According to LAK on r2SCAN geometries, a Ga atom (bonded to 5 O; 3.23 Å from the defect) at an O vacancy holding two H (charge +2; as one H on metal and a hydroxyl; the missing O was bonded to 1 In and 3 Ga; nearest metals Ga at 1.9 Å, Ga at 2.2 Å, Ga at 2.3 Å, In at 2.5 Å and Ga at 3.6 Å) in amorphous In-Ga oxide (In:Ga = 1:5) (remark: such values missed their lab check; a learned potential made the glass) has a ⁷¹Ga C_Q of -7.8 MHz.
According to rev-vdW-DF2, RuO(chd) adsorbed on Ru(10-11) (chd: 1,3-cyclohexadiene) has a d_min(Ru_ads-Ru_surf) of 2.42 Å, a smallest bond length between C of the adsorbate and Ru of the surface of 2.15 Å, a smallest bond length between O of the adsorbate and Ru of the surface of 2.03 Å, a largest Ru-C bond length inside the adsorbate of 2.26 Å, a max. C-C bond length (adsorbate) of 1.53 Å and an intra-adsorbate Ru–O bond length of 1.94 Å.
At the r2SCAN on HSE06 geometries level, Mn on Si's site in β-Si3N4 (P63/m) (charge -2, spin 5/2, about Cs symmetry, nucleus: N with 2 Si at 1.65 Å and 1 Mn at 1.98 Å, 1.98 Å from the atom with the most spin) (remark: in a test radical the isotropic part was over 25% off the all-electron value) shows an isotropic part of the nitrogen-14 hyperfine tensor of 1.84 MHz and a ¹⁴N anisotropic hyperfine constant b (A∥ = a + 2b) of 0.36 MHz.
At the optB88-vdW//rev-vdW-DF2 level, the reaction H2O* + F* → HF* + OH* on Ir(111) precovered with 13.6 F per nm² (1.03 nm² cell) (remark: the same calculation in rev-vdW-DF2 missed its lab check on clean surfaces' barriers; the barrier may be too low, as DFT didn't follow the whole path) shows an E_a relative to separately adsorbed reactants of 0.62 eV.